formula  case  functional  remark  result
P21/c Hf₀.₅Zr₀.₅O₂ co-doped with 12.5% Gd and 6.25% Si on the cation sublattice, charge-compensated by vacancies on 3.12% of O sites  0 GPa, Hf₁₃Zr₁₃Gd₄Si₂O₆₂ quasirandom supercell, single configuration  HSE06 on r2SCAN+rVV10 geometries  not checked against measurements; a more distorted form of the stress-free polar phase is lower  relative energy with respect to the ferroelectric Pca2_1 phase -27.6 meV per formula unit
OH-terminated amorphous Al₂O₃ (7.2 OH nm⁻²)  reaction O-H* + Ru(EtCp)(dmpd) → O-Ru(dmpd)* + EtCpH (Ru(EtCp)(dmpd) = (2,4-dimethylpentadienyl)(ethylcyclopentadienyl)ruthenium), 1.11 nm² surface unit cell  r2SCAN+rVV10  this method missed its lab check on barriers; crowded by its periodic images; one patch of a glass that a learned potential made; the slab has a lower form  activation barrier from the adsorbed state 1.74 eV; apparent activation energy relative to the separated reactants 0.49 eV